Simulation summary

Q: What does ωB97X-D3(BJ) give for the entrance complex for the Rh(CO)4 + HF abstraction channel of the gas-phase F + RhH(CO)4 reaction (doublet state)?
A: The rhodium–hydrogen distance for the bond that the reaction cleaves is 1.56 angstrom, the Rh-H Mayer bond order (bond broken by the reaction) is 0.88, the F–H distance (bond formed in the reaction) is 2.54 angstrom and the bond order (Mayer) of the F–H bond formed on going from reactants to products is 0.00.